Simulation summary

With HSE06, we obtain for a Si vacancy near the interface of SiO₂ on the polar faces of 4H-SiC (model 3) (z = 3.2 Å on the 4H-SiC side of interface 1 (Si-face (0001) 4H-SiC against SiO₂), bonded to 4 C atoms) (remark: one site in one model; the defect moves or rebonds away from this site; a broken-symmetry spin state; this method missed its lab check) a 0/-1 trap level above the valence band edge of amorphous SiO₂ of 4.33 eV and a thermodynamic transition level (0/-1), energy below the conduction band minimum of amorphous SiO₂ of 3.14 eV.
Calculations on an In atom (bonded to 6 O at 2.06 to 2.50 Å) in amorphous indium-zinc oxide (5:1 In:Zn) (melt-quench model no. 7, without defects) with r2SCAN (remark: such values missed their lab check, which had only other elements; a learned potential made the glass) yield a ¹¹⁵In quadrupole coupling C_Q (eQV_zz/h) of 283 MHz and an EFG asymmetry parameter η of 0.68.
With r2SCAN+rVV10, we obtain for the band of the antisymmetric C-H stretch of CH3 bonded to N (the higher in wavenumber of 2 such; 5 modes per cell) at the reacting site after the step Hf-O-H* + Hf(NMe2)4 → Hf-O-Hf(NMe2)3* + HNMe2 (earlier: HfCl4 binds at O-H and loses Cl as HCl, then H2O replaces the grafted group's Cl with OH, releasing HCl (three times)) on hydroxylated α-cristobalite SiO₂(101) (single silanols, 4.9 OH/nm²) (1.6 nm² supercell) (remark: the product may have lower forms) a mean length of the bonds involved in the stretch of 1.094 Å and a Cartesian harmonic force constant k coupling the two atoms along their bond of 29.4 eV/Å².
Calculations on an O atom (bonded to 3 Ga; 3.39 Å from the defect) at interstitial H (charge -1; as a hydroxyl; nearest metals Ga at 2.4 Å, Ga at 2.6 Å, Ga at 2.8 Å, Ga at 2.8 Å and Ga at 2.9 Å) in amorphous Ga₂O₃ with LAK on r2SCAN geometries (remark: such values missed their lab check; a learned potential made the glass; metals trap two of the electrons) yield a ¹⁷O quadrupolar coupling constant C_Q of 5.39 MHz.
With HSE06, we obtain for boron on the gallium site paired with a missing gallium atom (BGa–VGa) in GaN (charge-state-specific ground-state geometry) (remark: not checked against measurements) an ε(-1/-2) − E_VBM at ΔV/V = -1.5% (hydrostatic) of 1.894 eV, an ε(-1/-2) − E_VBM at ΔV/V = +1.5% (hydrostatic) of 1.872 eV, a thermodynamic transition level ε(-1/-2) relative to the valence band maximum under -2% biaxial strain in the (001) plane of 1.870 eV, a thermodynamic transition level ε(-1/-2) relative to the valence band maximum under +2% biaxial strain in the (001) plane of 1.750 eV, an ε(-1/-2) − E_VBM for the lowest-energy orientation under [100] uniaxial stress at -1% strain of 1.848 eV and an ε(-1/-2) − E_VBM for the lowest-energy orientation under [100] uniaxial stress at +1% strain of 1.856 eV.
Calculations on a MoSe₂ 5-layer with stacking sequence AbA/BcB/CaC/BcB/CaC (registry given bottom first, anions in caps) with LDA (remark: not checked against measurements) yield a van der Waals gap between the facing atomic planes of layers 1 and 2 from the bottom of 3.039 Å, a van der Waals gap between the facing atomic planes of layers 2 and 3 from the bottom of 3.046 Å, a van der Waals gap between the facing atomic planes of layers 3 and 4 from the bottom of 3.049 Å and a van der Waals gap between the facing atomic planes of layers 4 and 5 from the bottom of 3.042 Å.
With r2SCAN+rVV10, we obtain for wurtzite GaN with Mg on 8.33% of the cation sites and Ti on 8.33% of the cation sites ((0001) film at -2% biaxial strain, one quasi-random Ga40Mg4Ti4N48 cell, uniform polarization reversal through the layered hexagonal structure) (remark: this method missed its lab check; real films switch at far lower fields) an ideal coercive field from the steepest point of the switching energy profile, forward of 44.5 MV/cm and an intrinsic coercive field for backward switching, from the steepest slope of the energy path of 42.5 MV/cm.
With PBEsol on r2SCAN+rVV10 geometries, we obtain for a shorted FeCAP made of (001)-oriented Pca21 Hf₀.₅Zr₀.₅O₂ and W(110) electrodes (8 cation planes thick, ordered alloy, bcc W strained to fit the film, abrupt single-domain model, polarization counted from cubic fluorite, with Zr in place of all the outermost cations at its top interface, polarized toward the top interface) (remark: not checked against measurements) a through-thickness electric field in the film (positive along P, negative against it) of 2.9 MV/cm.
With rev-vdW-DF2, we obtain for NiCl adsorbed on Ni-terminated δ-Ni2Si(100) (axes b < a < c) precovered with 7.6 CH3 per nm² (1.05 nm² cell) (remark: this method missed its lab check on clean surfaces; the surface itself rearranges; the layer rearranges into a higher form than its reference, and a lower one may exist; the search may have missed a lower arrangement of the layer) a formation energy referenced to solid Ni and gas-phase HCl and H₂ of -0.28 eV and a ΔE_ads relative to the clean surface (positive = weaker adsorption) of 1.07 eV.
Calculations on the reaction Hf(HCl)Cp2(NH)Cl* → HfCp2(NH)Cl* + HCl* on Hf/N-terminated HfN(100) with rev-vdW-DF2 (remark: this method missed its lab check; an adsorbate's ring lies on the surface, and has nearly left its metal; the barrier may be far too high, as the path may not begin at the reactant's lowest pose; a reactant or product has no intact minimum) yield an activation energy (E_a) relative to the adsorbed reactant state of 1.71 eV.
With RPBE//r2SCAN+rVV10, we obtain for the ligand transfer F* + SiCl3(CH3) → Cl* + SiFCl2(CH3), which hands Cl to the added Zr atom (originally bonded to 6 F) on β-ZrF4(100) with one added ZrF4 unit (1.54 nm² cell) (remark: not checked against measurements) a reactant adsorption energy before reaction (negative means binding) of 0.28 eV, an energy of reaction between the separated reactants and the separated products of 0.10 eV, a ΔE_rxn (separated reactants → adsorbed products, before desorption) of 0.23 eV, a desorption energy of the volatile product of -0.13 eV and a ΔE_rxn (separated reactants → separated products, lowest-energy surface configuration found) of -0.09 eV.
Calculations on an ordered monolayer of the carboxylic acid C12H24O2 (R-COOH → RCOO* + ½ H2, R = undecyl) on bare Al(111) substrate (1-molecule cell, 3.63 molecules/nm²) with rev-vdW-DF2 (remark: not checked against measurements) yield a bare-surface work function Φ_0 of 4.27 eV.
With r2SCAN+rVV10//rev-vdW-DF2, we obtain for the reaction SiBrCH3* → CH3* + SiBr* on Si-terminated ZrSi2(021) (axes c < a < b) (remark: not checked against measurements) a ΔE of reaction with adsorbates at infinite separation of -0.61 eV.
With r2SCAN, we obtain for an O atom (bonded to 2 In and 1 Ga; 2.75 Å from the defect) at an O vacancy (charge 0; the missing O was bonded to 3 Ga; nearest metals Ga at 1.5 Å, Ga at 2.0 Å, Ga at 2.1 Å, In at 3.5 Å and Ga at 3.7 Å) in amorphous indium-gallium oxide (1:5 In:Ga) (remark: such values missed their lab check; a learned potential made the glass) a ¹⁷O quadrupolar coupling constant C_Q of 5.45 MHz and an EFG asymmetry parameter η of 0.81.
Calculations on nitrogen on the oxygen site paired with scandium on the hafnium site (NO–ScHf) in HfO₂ (Pca2₁) (charge +1, spin 1/2, on the O site with 3 Hf at a mean 2.10 Å, about C1 symmetry, nucleus: N with 1 O at 1.39 Å, 1 Sc at 2.08 Å and 1 Hf at 2.19 Å, part of the defect and with the most spin) with r2SCAN on HSE06 geometries (remark: the electron may be partly the host's own) yield a ¹⁴N NQCC of -7.34 MHz and a spin density integrated over the atom's Voronoi cell of 0.764 electrons.
Calculations on Zn-Ge co-doped wurtzite GaN with 25% Zn and 25% Ge on the cation sites (unstressed single-domain crystal, disorder represented by a single Ga₂₄Zn₁₂Ge₁₂N₄₈ quasirandom cell) with r2SCAN+rVV10 (remark: not checked against measurements) yield a piezoelectric stress constant e33 of 0.70 C/m2, a piezoelectric stress constant e31 of -0.39 C/m2, a piezoelectric stress constant e15 of -0.29 C/m2 and an effective piezoelectric stress coefficient e31,f of a clamped film of -0.57 C/m2.
With PBEsol, we obtain for S migration by the vacancy mechanism in BN (F-43m) (path: the lowest for long-range travel, on N's site, paired with a vacancy of N, charge +2) (remark: the pair may not be bound; not checked against measurements) a diffusion barrier of 6.97 eV, a pressure derivative of the migration barrier, dE_m/dP of 3.2 Å3, a strain derivative of the migration barrier for biaxial strain in the (001) plane (tensile positive), minimum over orientations of -347 meV/%, a biaxial strain sensitivity of the activation energy for migration, (001) plane, tension positive, signed maximum over orientations of 239 meV/%, a min. dE_m/dε over orientations (uniaxial stress ∥ [110], tensile ε > 0) of -238 meV/% and an upper limit over orientations of the slope of hopping barrier versus tensile strain, uniaxial loading along [110] of 163 meV/%.
Calculations on one Ta atom on free-standing pristine monolayer 1H-MoS2, at 2% biaxial tension with rev-vdW-DF2 on r2SCAN+rVV10 geometries (remark: the same calculation in r2SCAN+rVV10 missed its lab check) yield an energy of the transition state for crossing the sheet, with the free atom as zero of -2.86 eV.
Calculations on an In atom (neighbours O at 2.15, 2.20, 2.21, 2.21 and 2.45 Å; H at 1.83 Å; nearest metal In at 3.00 Å; 1.83 Å from the defect) at an O vacancy holding two H (charge 0; as two H on metals; the missing O was bonded to 1 In and 2 Ga; nearest metals Ga at 1.8 Å, In at 2.2 Å, Ga at 2.4 Å, Ga at 3.4 Å and Ga at 3.8 Å) in amorphous In-Ga-Zn oxide (In:Ga:Zn = 2:3:1) with r2SCAN (remark: such values missed their lab check, which had only other elements; a learned potential made the glass) yield a ¹¹⁵In quadrupole coupling C_Q (eQV_zz/h) of -267 MHz and an EFG asymmetry parameter η of 0.27.
With PBE0-D3(BJ)/SMD//B3LYP-D4, we obtain for Si–Si bond cleavage by water in the Si cluster model SiH(SiH₃)₂-SiH₃ in the aqueous phase (direct path (no adduct), 1 extra explicit water, pure water) (remark: this method missed its lab check; a structure keeps a stray imaginary mode) a Gibbs energy of the transition state relative to the separated reactants (Si-O forming, Si-Si breaking and H transfer, 25 °C) of 160.5 kJ mol⁻¹.
With r2SCAN ΔSCF on HSE06 geometries, we obtain for an O atom (bonded to 3 Al at 1.75 to 2.00 Å; 2.4 Å from the defect's centre; 3.0 Å into the amorphous Al2O3 from the interface) at an O vacancy with added 2 H (charge +4; 1.4 Å into the amorphous Al2O3 from the interface) in a stack of amorphous SiO₂ with an amorphous Al₂O₃ overlayer (remark: atoms' shifts narrowly missed their lab check; one small model of the interface; includes a wider rearrangement of the stack; an unsure alignment; the passivant doesn't stay bonded at the defect) an O 1s chemical shift from the average binding energy in the bulk-like region of the amorphous Al₂O₃ in the absence of the defect of 1.77 eV.
Calculations on O interstitial near the HfSiO₄–Si(001) interface (7.8 Å into the Si from interface 2, the lower (001) face of Si against HfSiO4, bonded to 2 Si at charge 0) with r2SCAN (remark: one site in one model; shallow levels aren't counted) yield a charge state stable for all Fermi levels in the Si band gap of 0.00 e.
With LDA, we obtain for polar orthorhombic (Pca21) HfO2 with Sr on 6.25% of the cation sites and Mo on 6.25% of the cation sites (stress-free, one quasi-random Hf28Sr2Mo2O64 cell, single domain, axis 1 the long one and 3 along the polarization as counted from fluorite) (remark: not checked against measurements) a piezoelectric stress constant e33 of -1.71 C/m2, a piezoelectric stress constant e31 of -1.74 C/m2, a piezoelectric stress constant e32 of -1.49 C/m2, a piezoelectric stress constant e15 of -0.17 C/m2 and a piezoelectric stress constant e24 of 0.79 C/m2.
With optB88-vdW//rev-vdW-DF2, we obtain for BH₃ adsorbed on the (101̄5) surface of Ru precovered with 2.4 Me-amd per nm² (1.69 nm² cell, Me-amd: N,N'-dimethylacetamidinate) (remark: the same calculation in rev-vdW-DF2 missed its lab check on clean surfaces) an E_ad (negative = bound) of -2.46 eV.